triclinic tin gold hydride (SnAu₂H₈) (No. 2), -1.6% strain applied along the [100] axis
functional: LDA
remark: doubtful: the average over energy may be far from the value at the Fermi level itself, and can even change the other way
density of states within about 0.4 eV of the Fermi energy: 0.053 states/eV per atom

hexagonal chromium iron boride (CrFeB₄) (No. 191)
functional: MS-PBEl
density of states within about 0.4 eV of the Fermi energy: 0.426 states/eV per atom
electron spin polarization in an energy window around EF: -8.26 %
maximum atom-resolved spin moment: 2.100 Bohr magnetons

trigonal ZrNb₂Si₂C₅ (No. 156), P3m1 atomic arrangement with 30% mixed pairs
functional: revTPSS
density of states within about 0.4 eV of the Fermi energy: 0.299 states/eV per atom

tetragonal intermetallic CrPd₆In (No. 123), +0.5% strain applied along the [100] axis
functional: GAM
density of states within about 0.4 eV of the Fermi energy: 0.892 states/eV per atom
maximum atom-resolved spin moment: 3.290 Bohr magnetons

orthorhombic lanthanum copper oxide (La₂Cu₂O₅) (No. 55), +1.6% biaxial strain parallel to (100)
functional: rev-vdW-DF2
density of states within about 0.4 eV of the Fermi energy: 0.242 states/eV per atom

orthorhombic NiSbO₂ (No. 20), AFM, alternating (100) planes
functional: r2SCAN
density of states within about 0.4 eV of the Fermi energy: 0.145 states/eV per atom
maximum atom-resolved spin moment: 0.998 Bohr magnetons
relative energy E_rel (FM-initialized state taken as zero): 19.79 meV per Ni atom

monoclinic La₃Sc₃P₂As₃Sb (No. 8)
functional: rev-vdW-DF2
density of states within about 0.4 eV of the Fermi energy: 0.185 states/eV per atom

Ti3MoCo2Si2Ge (Ima2)
functional: r2SCAN
density of states within about 0.4 eV of the Fermi energy: 0.538 states/eV per atom
E − E(Pm ordering): 2.217 meV atom⁻¹

hexagonal intermetallic Sr₅Ga₅Sn (No. 187)
functional: vdW-DF
density of states within about 0.4 eV of the Fermi energy: 0.365 states/eV per atom

monoclinic Pd₃TiTeSe₇ (No. 8), keeping the Pt₃TiTeSe₇ lattice
functional: r2SCAN+D3(BJ)
density of states within about 0.4 eV of the Fermi energy: 0.327 states/eV per atom

monoclinic manganese phosphide (Mn₄P₃) (No. 12), pressurized to 12 GPa
functional: SOGGA
density of states within about 0.4 eV of the Fermi energy: 0.826 states/eV per atom
electron spin polarization in an energy window around EF: -10.43 %
maximum atom-resolved spin moment: 2.169 Bohr magnetons

trigonal barium iron tantalum oxide (Ba₃FeTa₂O₉) (No. 164), +1.5% biaxial strain parallel to (0001)
functional: PBEsol
density of states within about 0.4 eV of the Fermi energy: 0.205 states/eV per atom
electron spin polarization in an energy window around EF: -99.95 %
maximum atom-resolved spin moment: 3.568 Bohr magnetons
elastic strain energy: 5.607 meV atom⁻¹
avg. in-plane stress (+ = tension): 4.334 GPa